Computed values

- ZnSbI (space group Cmcm): TASK calculated minimum vertical band gap 1.288 eV